* C substituting for Si at the coincidence interface of tetragonal MoSi2(110) with bcc Ta(110), one solute atom per 1.06 nm², matched at 3:7 surface cells, rotated by 24.7°, Ta strained by 1.4% and -3.1%: RPBE (remark: not checked against measurements; an idealized interface, with no sites tried inside the Ta; the solute relaxes over 1 Å off that site) min E_seg vs. substitutional solute in bulk MoSi2 (E_seg < 0: segregation favored) -1.81 eV
* Si_Mo at the (103)[010] symmetric tilt grain boundary in C11b MoSi2, one antisite per 0.99 nm² of boundary area: r²SCAN (remark: not checked against measurements) min E_seg vs. substitutional solute in bulk MoSi2 (E_seg < 0: segregation favored) -0.86 eV
* As substituting for Si at the coincidence interface of tetragonal MoSi2(110) with O-terminated α-quartz SiO2(0001), substituting for Si 1.8 Å from the interface plane, one solute atom per 1.59 nm², matched at 9:7 surface cells, rotated by 19°, SiO2 strained by 4.4% and 4%: r²SCAN (remark: not checked against measurements; an idealized interface, with no sites tried inside the SiO2; the partner has distorted) E_seg relative to a substitutional site in bulk MoSi2 (negative if bound) -0.85 eV
* carbon on Si sites in the tetragonal MoSi2(110) / Ta-terminated WC-type TaN(0001) coincidence interface, substituting for Si 0.3 Å from the interface plane, one solute atom per 0.71 nm², matched at 4:9 surface cells, rotated by 0.1°, TaN strained by 2.8% and 2.5%: r²SCAN (remark: not checked against measurements; an idealized interface, with no sites tried inside the TaN; the solute relaxes over 1 Å off that site) E_seg relative to a substitutional site in bulk MoSi2 (negative if bound) -2.20 eV
* Cl-on-Mo substitution at the tetragonal-MoSi2(110)/TiN(001) coincidence interface, area per solute 1.06 nm², supercell with 6:12 surface cells, rotation angle 1.7°, in-plane strains in TiN of 2.7% and -3.8%: PBEsol (remark: not checked against measurements; an idealized interface, with no sites tried inside the TiN; the solute relaxes over 1 Å off that site) min E_seg vs. substitutional solute in bulk MoSi2 (E_seg < 0: segregation favored) -4.22 eV
* Sb_Si substitution at the coincidence-site-lattice interface between tetragonal MoSi2(110) and a graphene bilayer, one solute in every 0.71 nm², 4:13 surface cells coincident, 13.9° twist, graphene lattice strained by 2.1% and 1.8%: r2SCAN+rVV10 (remark: not checked against measurements; an idealized interface, with no sites tried inside the graphene) min E_seg vs. substitutional solute in bulk MoSi2 (E_seg < 0: segregation favored) -1.69 eV
* C-on-Si substitution at the tetragonal-MoSi2(110)/Ru(0001) coincidence interface, substituting for Si on the interface plane, one solute atom per 1.24 nm², matched at 7:19 surface cells, rotated by 4.2°, Ru strained by 1.6% and 1.3%: r²SCAN (remark: not checked against measurements; an idealized interface, with no sites tried inside the Ru; the solute relaxes over 1 Å off that site) E_seg relative to a substitutional site in bulk MoSi2 (negative if bound) -1.12 eV